DFT results

According to PET-OMat-S (machine-learned potential), gallium arsenide [P63/mmc, No. 194] has a bulk modulus of 74 GPa. Measurements on GaAs (phase not stated) find a bulk modulus of 78.4 GPa (single crystal, 77.4 K, from single-crystal elastic constants). According to DFT (PBEsol), CdHgTe2 [P-4m2, No. 115] has a bulk modulus of 42 GPa.